First-principles data

Calculations on monoclinic PSc3Se2 in C2/m with DFT (r2SCAN) (remark: metallic, and in good metals electrons carry most of the heat) yield a B/G of 1.54, a compressional wave velocity of 6.10 km s⁻¹, a vt of 3.60 km s⁻¹, an average speed of sound of 3.99 km s⁻¹, a Debye temperature TD of 438 K and an amorphous limit of the lattice thermal conductivity of 1.0 W/m·K. With DFT (r2SCAN), we obtain for orthorhombic Pt3TaTi2 in Imma (remark: metallic, and in good metals electrons carry most of the heat) a B/G of 2.13, a compressional wave velocity of 4.90 km s⁻¹, a vt of 2.63 km s⁻¹, an average speed of sound of 2.94 km s⁻¹, a Debye temperature TD of 350 K and an amorphous limit of the lattice thermal conductivity of 0.91 W/m·K. With r2SCAN+rVV10, we obtain for monoclinic C12H8Cl2N2Pb in C2/c a B/G of 3.01, a compressional wave velocity of 2.73 km s⁻¹, a vt of 1.31 km s⁻¹, an average speed of sound of 1.47 km s⁻¹, a Debye temperature TD of 190 K and an amorphous limit of the lattice thermal conductivity of 0.56 W/m·K. Calculations on hexagonal Hf3NiPt2Zn3 in P-62m with DFT (r2SCAN) (remark: metallic, and in good metals electrons carry most of the heat) yield a B/G of 3.40, a compressional wave velocity of 4.13 km s⁻¹, a vt of 1.90 km s⁻¹, an average speed of sound of 2.14 km s⁻¹, a Debye temperature TD of 251 K and an amorphous limit of the lattice thermal conductivity of 0.68 W/m·K. With DFT (r2SCAN), we obtain for Sr2In3 in Fdd2 (remark: metallic, and in good metals electrons carry most of the heat) a B/G of 1.61, a compressional wave velocity of 3.45 km s⁻¹, a vt of 2.01 km s⁻¹, an average speed of sound of 2.23 km s⁻¹, a Debye temperature TD of 209 K and an amorphous limit of the lattice thermal conductivity of 0.41 W/m·K. Calculations on monoclinic Al7Ca3Pd4 in C2/m with DFT (r2SCAN) (remark: metallic, and in good metals electrons carry most of the heat) yield a B/G of 2.20, a compressional wave velocity of 5.48 km s⁻¹, a vt of 2.92 km s⁻¹, an average speed of sound of 3.26 km s⁻¹, a Debye temperature TD of 366 K and an amorphous limit of the lattice thermal conductivity of 0.90 W/m·K. With DFT (r2SCAN), we obtain for monoclinic EuGePd in P21/c (remark: metallic, and in good metals electrons carry most of the heat) a B/G of 2.36, a compressional wave velocity of 3.24 km s⁻¹, a vt of 1.69 km s⁻¹, an average speed of sound of 1.89 km s⁻¹, a Debye temperature TD of 201 K and an amorphous limit of the lattice thermal conductivity of 0.47 W/m·K. Calculations on tetragonal F5PdRb3 in P4/mbm with DFT (r2SCAN) yield a B/G of 3.18, a compressional wave velocity of 3.03 km s⁻¹, a vt of 1.43 km s⁻¹, an average speed of sound of 1.60 km s⁻¹, a Debye temperature TD of 177 K and an amorphous limit of the lattice thermal conductivity of 0.45 W/m·K. Calculations on yavapaiite-type BaGeO8P2 in C2/m with DFT (r2SCAN) yield a B/G of 1.51, a compressional wave velocity of 6.02 km s⁻¹, a vt of 3.57 km s⁻¹, an average speed of sound of 3.95 km s⁻¹, a Debye temperature TD of 500 K and an amorphous limit of the lattice thermal conductivity of 1.3 W/m·K. With DFT (r2SCAN), we obtain for half-Heusler MnPdTe (remark: metallic, and in good metals electrons carry most of the heat) a B/G of 5.10, a compressional wave velocity of 3.85 km s⁻¹, a vt of 1.52 km s⁻¹, an average speed of sound of 1.72 km s⁻¹, a Debye temperature TD of 186 K and an amorphous limit of the lattice thermal conductivity of 0.50 W/m·K. With DFT (r2SCAN), we obtain for tetragonal BiPd5Te in P4/mmm (remark: metallic, and in good metals electrons carry most of the heat) a B/G of 6.52, a compressional wave velocity of 3.67 km s⁻¹, a vt of 1.31 km s⁻¹, an average speed of sound of 1.49 km s⁻¹, a Debye temperature TD of 168 K and an amorphous limit of the lattice thermal conductivity of 0.50 W/m·K. Calculations on Nb3Ni5Sb5 in C2 with DFT (r2SCAN) yield a B/G of 1.92, a compressional wave velocity of 5.21 km s⁻¹, a vt of 2.89 km s⁻¹, an average speed of sound of 3.22 km s⁻¹, a Debye temperature TD of 355 K and an amorphous limit of the lattice thermal conductivity of 0.84 W/m·K.